First-principles data

With PBE+D3(BJ), we obtain for a two-dimensional structure of NbNBr (P3m1, #156) (2-layer stack) a mean distance to the nearest neighbour of 2.278 Å, a height between the outermost atoms of 8.240 Å and a mean spacing of the layers of 5.520 Å. With rev-vdW-DF2, we obtain for a sheet of rhombohedral graphite (C) (R-3m) (5 layers) a mean distance to the nearest neighbour of 1.423 Å, a height between the outermost atoms of 13.29 Å and a mean spacing of the layers of 3.323 Å. Calculations on the (11-20) facet of BaSi2 (P6/mmm, #191) (10.2 Å slab) with DFT-LDA yield a mean distance to the nearest neighbour of 2.700 Å, a distance between the film's outermost nuclei of 8.652 Å and a shortest distance between two atoms of 2.342 Å. Calculations on the (11-20) surface of IrAl3 (P63/mmc) (6.4 Å film) with DFT (PBE) yield a mean distance to the nearest neighbour of 2.503 Å, a distance between the film's outermost nuclei of 4.508 Å and a shortest distance between two atoms of 2.385 Å.